- GeSn2Si3N8 (No. 6): PBEsol bulk modulus K 171 GPa
- Au3NbSe4 (No. 215): r2SCAN bulk modulus K 34 GPa
- Ga5P2As2Sb (Cm): PET-MAD-S 1.6 (machine-learned potential) bulk modulus K 65 GPa
- Sc2PBr2Cl (No. 47): LDA bulk modulus K 70 GPa
- Cd2Hg6SeSTe6 (No. 160): Stillinger-Weber (force field) bulk modulus K 46 GPa
- Sn2Pb6Se5S3 (Pm): PET-OMat-S (machine-learned potential) bulk modulus K 38 GPa
- NaLiS (F-43m): PBE+D3 bulk modulus K 35 GPa
- CaMgSe2 (P4/mmm): r2SCAN bulk modulus K 58 GPa
- ScInN2 (No. 123): SevenNet-0 (machine-learned potential) bulk modulus K 185 GPa
- diamond cubic Si (Fd-3m): optB88-vdW bulk modulus K 89 GPa [measured: bulk modulus = 98 GPa (isothermal)]
- Ca2SeS (P4/mmm): PBE bulk modulus K 52 GPa
- RuNiCu3 (No. 107): MACE-MPA-0 (machine-learned potential) bulk modulus K 164 GPa
- NbW2Si6 (Fmmm): PET-OMAD-S (machine-learned potential) bulk modulus K 196 GPa
- InGaN2 (No. 12): PBE bulk modulus K 177 GPa
- Y2TaNbO8 (P1): MACE-MPA-0 (machine-learned potential) bulk modulus K 145 GPa
- HfSnGeSiO8 (No. 44): PBEsol bulk modulus K 216 GPa
- bismuth bromide (No. 12): SevenNet-0+D3(BJ) (machine-learned potential) bulk modulus K 12 GPa
- InGa3S6 (R3): PET-OMat-S (machine-learned potential) bulk modulus K 76 GPa
- zinc-blende SnSi: PBE bulk modulus K 55 GPa
- RbPb2AsBr2 (No. 187): MACE-MPA-0 (machine-learned potential) bulk modulus K 24 GPa
- TiMo3N4 (No. 164): LDA bulk modulus K 374 GPa
- Pd12ZrGe2Si3 (No. 174): PET-OMAD-S (machine-learned potential) bulk modulus K 165 GPa
- Ti2HfCN2 (No. 71): PET-MAD-S 1.6 (machine-learned potential) bulk modulus K 245 GPa
- Fe2PtNi (Pmmm): PET-OMat-S (machine-learned potential) bulk modulus K 177 GPa